quartz (silica) in No. 154, substitutional Ir impurity at the Si site by r²SCAN with HSE06 band edges → zero-phonon line (ZPL) for hole capture at q = -1 4.47 eV, Franck–Condon relaxation energy on hole trapping by the -1 charge state 0.92 eV, ⟨ħω⟩ (h⁺ capture, initial q = -1) 98 meV, S (Huang–Rhys, lower bound) for h⁺ capture at q = -1 9.4, classical barrier height Eb for nonradiative h⁺ capture at q = -1 3.44 eV, emission FWHM at 300 K for hole capture in charge state -1 0.72 eV